## BaAl2Si2O8 (space group P-3m1)
DFT-r2SCAN results
size of the Al NMR quadrupolar coupling CQ: 2.50 MHz
highest Al NQR frequency: 0.751 MHz
EFG tensor eigenvalue Vzz for Si: -0.71 ×10²¹ V/m²
Si quadrupolar asymmetry parameter ηQ: 0.00